Calculated properties

Formula; Symmetry; System; Method; Remark; Result
rutile-type ZnF2; -; F monovacancy (V_F), under the most favorable growth conditions for the defect; r²SCAN with HSE06 band edges; -; E_form (E_F at midgap) -0.29 eV
pentahydroborite (CaB2O(OH)6·2H2O); -; (001) surface plane, outermost layer H, subsurface H, O (out of OH), H, H (out of OH) and O, from the bulk band edges; HSE06; -; CBM depth below vacuum 0.1 eV
NbSiSe; P4/nmm, no. 129; -; r²SCAN+rVV10; -; "monolayer strain on release from the crystal 0.0 %; interlayer d-spacing of the bulk 9.42 Å; minimum interatomic separation between neighbouring layers 3.85 Å"
intermetallic YNiPb; Pnma, no. 62; (001) surface plane, outermost layer Y, subsurface NiPb; r²SCAN; -; average surface stress (f_xx + f_yy)/2 (positive in tension) 1.6 N/m
indium nitride (InN); F-43m, no. 216; In monovacancy (V_In), reservoirs: phases into which the host would decompose; r²SCAN with HSE06 band edges; further charges may be stable; E_form (E_F at midgap) 3.96 eV
CaTiTeO6; P312; Te on Ti's site; HSE06; further charges may be stable; "transition level ε(0/+2) measured from the VBM 2.97 eV; transition level ε(0/+2) measured down from the CBM 1.32 eV"
Ti5MoN6; C2/m; dilute Cu solute; r²SCAN; it replaces Ti; "ΔH_soln (at solute saturation) 1.40 eV; relaxation volume ΔV_rel 0.2 Å³ per solute atom"
Ag3In2(PO4)3; C2/c, no. 15; (100) surface plane, outermost layer O, subsurface O and O, from the bulk band edges; r²SCAN; -; CBM depth below vacuum 4.7 eV
BeCN2; I-42d, no. 122; P at the N position (P_N); HSE06; -; "transition level ε(-2/0) measured from the VBM 3.99 eV; transition level ε(-2/0) measured down from the CBM 1.82 eV"
thorium iron boride (Th2FeB10); Pbam, no. 55; (010) surface plane, outermost layer B, subsurface B and Th; r²SCAN; -; average surface stress (f_xx + f_yy)/2 (positive in tension) 2.0 N/m
HfZrO4; Pc; Sr on Hf's site next to Y on Hf's site, an ordered alloy; HSE06; -; "total magnetisation (charge state 0) 1 Bohr magnetons; total magnetisation (charge state -1) 0 Bohr magnetons; total magnetisation (charge state -3) 0 Bohr magnetons"
Cd2OS; I-42d, no. 122; (110) surface plane, outermost layer Cd, subsurface OS, from the bulk band edges; HSE06; -; E_vac − E_VBM 6.4 eV